Computed values

4H-SiC [P63mc], interstitial N next to interstitial O, 4H polytype, charge +2, spin 1/2, about Cs symmetry, nucleus: C with 1 N at 1.39 Å and 3 Si at 1.85 to 1.97 Å, 1.39 Å from the atom with the most spin by DD-PBE0 on HSE06 geometries => ¹³C isotropic hyperfine parameter a_iso -9.61 MHz, dipolar ¹³C hyperfine coupling constant T (A∥ = a_iso + 2T) 11.3 MHz, site spin magnetisation (Voronoi-cell integration) 0.108 electrons